DFT (r2SCAN) run on hafnium dioxide [Pca2_1], polar orthorhombic structure, axes b < c < a, in shear on (001) along [100], other stresses relaxed finished: E_strain at shear strain γ = 1.4% = 0.7 meV atom⁻¹, E_strain at shear strain γ = 3.5% = 4.1 meV atom⁻¹, E_strain at shear strain γ = 5.2% = 9.0 meV atom⁻¹, E_strain at shear strain γ = 6.1% = 12.1 meV atom⁻¹, E_strain at shear strain γ = 7% = 15.4 meV atom⁻¹, E_strain at shear strain γ = 7.4% = 17.2 meV atom⁻¹
HSE06 on r2SCAN+rVV10 geometries run on polar o-HfO2 with 6.25% of the cations replaced by La and 1.56% of the O sites left vacant as compensation, (111) film at -3% biaxial strain, one quasi-random Hf30La2O63 cell, uniform polarization reversal with oxygen crossing the cation planes, through Pbcm finished: theoretical bandgap energy (at the transition state) = 4.81 eV